Within LAK, O on N's site in a stack of amorphous HfO2 between TiN(001) electrodes (in the electrode's outer plane at interface 1, at a site bonded to 5 Ti, 8.6×10¹³ per cm²) (remark: one site in one model; not checked against measurements) is found to have a formation energy with the electron reservoir at the electrode Fermi level and O2 and N2 molecules as the atomic reservoirs of -2.39 eV.